First-principles data

With r2SCAN, we obtain for Li2CuSiS4 (Pmn21) a density-of-states mass of conduction electrons of 8.9 mₑ, an effective conduction band density of states (300 K) of 6.6e+20 per cm³, an energy separation to the next conduction band of the same spin of 0.00 eV, an effective mass (holes) of 1.3 mₑ, a hole DOS effective mass of 2.2 mₑ and an effective density of states for holes at room temperature of 8.2e+19 per cm³.

With r²SCAN+rVV10, we obtain for C20H17ClN2O4 (#1) a density-of-states mass of conduction electrons of 13 mₑ, an effective conduction band density of states (300 K) of 1.2e+21 per cm³, an energy separation to the next conduction band of 1.01 eV, an effective mass (holes) of 11 mₑ, a hole DOS effective mass of 11 mₑ and an effective density of states for holes at room temperature of 8.7e+20 per cm³.

Calculations on BiCdS2Br (C2/m) with r2SCAN yield a density-of-states mass of conduction electrons of 0.84 mₑ, an effective conduction band density of states (300 K) of 1.9e+19 per cm³, an energy separation to the next conduction band of 0.40 eV, an effective mass (holes) of 1.1 mₑ, a hole DOS effective mass of 1.3 mₑ and an effective density of states for holes at room temperature of 3.6e+19 per cm³.

Calculations on Sr2ZnCoO2S2 (P3m1) with r2SCAN yield a density-of-states mass of conduction electrons of 6.7 mₑ, an effective conduction band density of states (300 K) of 4.4e+20 per cm³, an energy separation to the next conduction band of the same spin of 0.22 eV, an effective mass (holes) of 6.1 mₑ, a hole DOS effective mass of 6.3 mₑ and an effective density of states for holes at room temperature of 4e+20 per cm³.

Calculations on Li2Mg2Si4O11 (#2) with r2SCAN yield a density-of-states mass of conduction electrons of 0.50 mₑ, an effective conduction band density of states (300 K) of 8.7e+18 per cm³, an energy separation to the next conduction band of 1.92 eV, an effective mass (holes) of 15 mₑ, a hole DOS effective mass of 13 mₑ and an effective density of states for holes at room temperature of 1.1e+21 per cm³.

With r2SCAN, we obtain for Tl2OsF6 (thallium osmium fluoride) (#164) a density-of-states mass of conduction electrons of 27 mₑ, an effective conduction band density of states (300 K) of 3.5e+21 per cm³, an energy separation to the next conduction band of the same spin of 0.00 eV, an effective mass (holes) of 21 mₑ, a hole DOS effective mass of 15 mₑ and an effective density of states for holes at room temperature of 1.5e+21 per cm³.

Calculations on CrAmCmHfO6 (#216) with r²SCAN+U yield a density-of-states mass of conduction electrons of 20 mₑ, an effective conduction band density of states (300 K) of 2.2e+21 per cm³, an energy separation to the next conduction band of the same spin of 0.00 eV, a ΔE from CBM to opposite-spin CBM of 0.68 eV, an effective mass (holes) of 2.4 mₑ and a hole DOS effective mass of 7.7 mₑ.

Calculations on Na2Ni2NpSe4 (sodium nickel neptunium selenide) (#2) with r2SCAN yield a density-of-states mass of conduction electrons of 3.1 mₑ, an effective conduction band density of states (300 K) of 1.3e+20 per cm³, an energy separation to the next conduction band of the same spin of 0.14 eV, an effective mass (holes) of 2.6 mₑ, a hole DOS effective mass of 3.9 mₑ and an effective density of states for holes at room temperature of 1.9e+20 per cm³.

Calculations on double perovskite Ba2EuSbO6 with r2SCAN yield a density-of-states mass of conduction electrons of 3.2 mₑ, an effective conduction band density of states (300 K) of 1.4e+20 per cm³, an energy separation to the next conduction band of the same spin of 4.22 eV, a ΔE from CBM to opposite-spin CBM of 3.70 eV, an effective mass (holes) of 2.3 mₑ and a hole DOS effective mass of 3.5 mₑ.

With r2SCAN, we obtain for CaAl2O4 (P21) a density-of-states mass of conduction electrons of 0.45 mₑ, an effective conduction band density of states (300 K) of 7.6e+18 per cm³, an energy separation to the next conduction band of 1.84 eV, an effective mass (holes) of 5.7 mₑ, a hole DOS effective mass of 4.7 mₑ and an effective density of states for holes at room temperature of 2.6e+20 per cm³.

Calculations on MgNi2WO6 (R3) with r²SCAN+U yield a density-of-states mass of conduction electrons of 11 mₑ, an effective conduction band density of states (300 K) of 9.5e+20 per cm³, an energy separation to the next conduction band of the same spin of 0.01 eV, an effective mass (holes) of 4.8 mₑ, a hole DOS effective mass of 9.1 mₑ and an effective density of states for holes at room temperature of 6.9e+20 per cm³.

Calculations on PbMgSi2O6 (C2/c) with r2SCAN yield a density-of-states mass of conduction electrons of 0.99 mₑ, an effective conduction band density of states (300 K) of 2.5e+19 per cm³, an energy separation to the next conduction band of 1.01 eV, an effective mass (holes) of 1.8 mₑ, a hole DOS effective mass of 2.9 mₑ and an effective density of states for holes at room temperature of 1.2e+20 per cm³.

Calculations on Ag2Mn2GeS6 (#12) with r2SCAN yield a density-of-states mass of conduction electrons of 1.3 mₑ, an effective conduction band density of states (300 K) of 3.6e+19 per cm³, an energy separation to the next conduction band of the same spin of 0.34 eV, an effective mass (holes) of 1.0 mₑ, a hole DOS effective mass of 2.0 mₑ and an effective density of states for holes at room temperature of 7.2e+19 per cm³.

With r²SCAN+U, we obtain for Ca3FeAlZr2SiO12 (#122) a density-of-states mass of conduction electrons of 19 mₑ, an effective conduction band density of states (300 K) of 2.1e+21 per cm³, an energy separation to the next conduction band of the same spin of 0.00 eV, an effective mass (holes) of 8.7 mₑ, a hole DOS effective mass of 7.5 mₑ and an effective density of states for holes at room temperature of 5.2e+20 per cm³.

Calculations on ordered Rb0.5K1.5NaAs (#156) with r²SCAN+rVV10 yield a density-of-states mass of conduction electrons of 0.15 mₑ, an effective conduction band density of states (300 K) of 1.5e+18 per cm³, an energy separation to the next conduction band of 2.08 eV, an effective mass (holes) of 2.8 mₑ, a hole DOS effective mass of 4.3 mₑ and an effective density of states for holes at room temperature of 2.2e+20 per cm³.

With r2SCAN, we obtain for TcOF3 (P212121) a density-of-states mass of conduction electrons of 2.8 mₑ, an effective conduction band density of states (300 K) of 1.2e+20 per cm³, an energy separation to the next conduction band of the same spin of 0.00 eV, an effective mass (holes) of 15 mₑ, a hole DOS effective mass of 9.8 mₑ and an effective density of states for holes at room temperature of 7.6e+20 per cm³.